DFT results

Calculations on a surface Ta atom (bonded to 5 N and H, and to C of the adsorbate; 0.6 Å below the adsorbate-free surface's top heavy atom) beside intact adsorbed AlMe2(OiPr) on bare cubic TaN(100), distorted (coverage 0.65 per nm²) with r2SCAN ΔSCF on r2SCAN+rVV10 geometries (remark: its lab check passed, but had no case like this; the thin slab distorts; the surface is metastable, as it has a lower form; the slab is probably too thin, so it may be 0.4 eV off; its calibration, in a metal, may not carry over) yield a BE(Ta 4f7/2) relative to the Fermi edge with single-line experimental calibration of 23.87 eV.

With PBEsol ΔSCF on r2SCAN+rVV10 geometries, we obtain for a surface Ta atom (bonded to 10 Ta, and to 2 O of the adsorbate; 0.1 Å above the adsorbate-free surface's top heavy atom) beside intact adsorbed HCOOH on bare Ta(110) surface (surface concentration Γ = 0.81 nm⁻²) a BE(Ta 4f7/2) relative to the Fermi edge with single-line experimental calibration of 22.34 eV and a Ta 4f7/2 CLS relative to the substrate component of 0.78 eV.